{"compound": "Zr₃Pt₄P₄", "space_group": "No. 121", "method": "HISS", "calculated band gap [eV]": 1.56}
{"compound": "BiFe₂F₉", "space_group": "No. 150", "method": "HSE06", "remark": "not the ground state", "calculated band gap [eV]": 3.67}
{"compound": "GaSbO4", "space_group": "C2/m", "method": "PBEsol", "calculated band gap [eV]": 1.31}
{"compound": "Cr₂Ir", "space_group": "No. 63", "system": "-3% (001) biaxial strain", "method": "PBEsol", "calculated band gap [eV]": 0.00}
{"compound": "IrMn3Ag2", "space_group": "Pm", "system": "-1% biaxial strain in the (001) plane", "method": "HSE06", "calculated band gap [eV]": 0.00}
{"compound": "Rb₂TeCl₄Br₂", "space_group": "No. 139", "system": "+0.8% axial strain in the [110] direction", "method": "HSE06", "calculated band gap [eV]": 2.99}
{"compound": "Sr₂ZrSnO₆", "space_group": "No. 12", "method": "DSH", "calculated band gap [eV]": 7.25}
{"compound": "Sr₂AlNbO₆", "space_group": "No. 225", "system": "+3.6% axial strain in the [111] direction", "method": "HLE17", "calculated band gap [eV]": 3.14}
{"compound": "VTa₃C₃Si", "space_group": "No. 160", "system": "in the unit cell of ZrTa₃C₃Si", "method": "HSE06", "calculated band gap [eV]": 0.00}
{"compound": "TaPt6Pb", "space_group": "Amm2", "system": "-1% biaxial strain in the (100) plane", "method": "r2SCAN", "calculated band gap [eV]": 0.00}
{"compound": "Mg₂Pd", "space_group": "No. 225", "method": "rVV10", "calculated band gap [eV]": 0.00}
{"compound": "Ca₄Hf₃TiO₁₁", "space_group": "No. 6", "method": "HSE06", "remark": "doubtful", "calculated band gap [eV]": 0.78}
{"compound": "GdI3O9", "space_group": "P21/c", "method": "PBEsol+SOC", "calculated band gap [eV]": 2.90}
{"compound": "BaGeS2O8", "space_group": "R-3m", "method": "HSE06", "calculated band gap [eV]": 5.22}
{"compound": "Mg₃S₂Se", "space_group": "No. 8", "method": "TM", "calculated band gap [eV]": 3.23}
{"compound": "RbBaCl₃", "space_group": "No. 148", "system": "in the unit cell of RbPbCl₃", "method": "HSE06", "calculated band gap [eV]": 6.69}